Compound, Space group, System, Method, Remark, ω_max(Γ) [cm^-1]
CaLaIn4, "Imm2, orthorhombic", -2% strain applied along the [100] axis, PBEsol, without LO-TO splitting, 164
Nb2Ag, "I4/mmm, tetragonal", -, PBEsol, without LO-TO splitting, 218
Tl2ICl, Amm2, -, r²SCAN+rVV10, without LO-TO splitting, 105
YPd2Al, "P63/mmc, hexagonal", under +2.25% shear between [11-20] and [1-100], HSE06, without LO-TO splitting, 289
Ga3AlN4, "I-42m, tetragonal", "uniaxial strain ∥ [001]: -4.5%, transverse dimensions constant", CHGNet 0.3.0 (machine-learned potential), without LO-TO splitting, 648
Cd2MgSeTe2, "C2, monoclinic", -, PBEsol, without LO-TO splitting, 275
YCuOSe, "P4/nmm, tetragonal", -, N12, without LO-TO splitting, 527
Pb2TeSe6, "C2/m, monoclinic", -, LDA, without LO-TO splitting, 175